Simulation summary

| Compound | Symmetry | System | Method | Optical absorption threshold at 10 per micron [eV] | Spectral reflectance at 589 nm [%] | Optical constant n at 589 nm | Optical constant k at λ = 589 nm | Optical constant n at 193 nm | Optical constant k at λ = 193 nm |
|---|---|---|---|---|---|---|---|---|---|
| Cu2CdSiS2Te2 | C2 | - | HSE12 | 2.963 | 25.64 | 3.046 | 0.117 | 2.232 | 1.867 |
| PbGe3Te4 | R3m | at 2 GPa | HSE | 1.313 | 59.22 | 5.237 | 3.531 | 1.406 | 2.228 |
| AuCl3 (gold chloride) | P21/c | +1.5% biaxial strain in the (001) plane | revPBE0 | 3.533 | 13.50 | 2.162 | 0.000 | 1.535 | 1.248 |
| NaFeO6I | P312 | at 5 GPa | r²SCAN | 2.526 | 19.18 | 2.558 | 0.009 | 1.576 | 0.987 |